First-principles data

lanthanum yttriate in P3m1, trigonal was studied in SCAN, where its mean atomic volume equals 14.9 Å^3/atom.

Ru2Ni in Fm-3m was studied in revPBE, where its formation energy per atom equals 0.77 eV atom⁻¹.